{"compound": "Cd2CuP2O8", "space_group": "P-1, no. 2", "system": "(0 0 1) facet, 19.5 Å thick film", "method": "PBEsol+DMFT", "maximum dynamically screened moment of a d shell in the paramagnetic state [μ_B]": 0.860, "max. d-shell μ_inst [μ_B]": 0.938}
{"compound": "Pt6NbAl8", "space_group": "Cm, no. 8", "system": "intermediate defect pair", "method": "PBEsol+DMFT", "maximum dynamically screened moment of a d shell in the paramagnetic state [μ_B]": 0.203, "max. d-shell μ_inst [μ_B]": 1.730}
{"compound": "MnRuBi4", "space_group": "P2/m, no. 10", "method": "PBEsol+DMFT", "maximum dynamically screened moment of a d shell in the paramagnetic state [μ_B]": 3.477, "max. d-shell μ_inst [μ_B]": 3.622}
{"compound": "FeCr2S4", "space_group": "C2/m, no. 12", "system": "(0 0 1) facet, 15.3 Å thick film", "method": "PBEsol+DMFT", "maximum dynamically screened moment of a d shell in the paramagnetic state [μ_B]": 3.729, "max. d-shell μ_inst [μ_B]": 3.894}